Computed values

Calculations on Al2FeMnF10 (space group C2/m) with DFT-PBEsol yield an energy of formation of -3.07 eV per atom. Calculations on HfGeTiSiO8 (space group I-4m2) with DFT-PBEsol yield a hole mass (harmonic mean over directions) of 5.481 m_e. With MACE-MPA-0 (machine-learned potential), we obtain for Al3InZn (space group P-1) an energy of formation of 0.11 eV per atom. Calculations on Mg2CdZnO4 (space group P3m1) with DFT-r2SCAN (remark: without LO-TO splitting) yield a top optical phonon of 641 cm⁻¹. With SevenNet-l3i5 (machine-learned potential), we obtain for Al2NiRh (space group P4/mmm) a volume of 13.0 Å³ per atom. Calculations on the half-Heusler SnAuY(110) surface (space group F-43m) (11.7 Å thick film) with DFT-HSE06 yield a calculated band gap of 0.00 eV. With DFT-PBEsol, we obtain for Cu2NI (space group C2) a shortest distance between two atoms of 1.834 Å. With DFT-r2SCAN, we obtain for In3ZnSe3S (space group Pm-3m) (remark: doubtful: the cell and its end members may not have kept one structure) an energy of mixing from In4Se3S and Zn4Se3S in the Pm-3m structure of 10.13 meV/atom. With DFT-PBE, we obtain for the NiCoHfY(010) surface (space group Pmc21) (5.1 Å thick film) a calculated band gap of 0.00 eV. With DFT-r2SCAN, we obtain for SnSi5C6 (space group Cm) an energy of formation of -0.10 eV per atom. With MS2, we obtain for a free-standing 2D crystal of PtS2 (space group P-3m1) (1 ML) an electron affinity of 4.49 eV. Calculations on Ge substituting for N (next to 6 Y) in Y3AlN4 (space group R-3m) (1 in 16) with DFT-r2SCAN yield a substitution energy of 6.63 eV.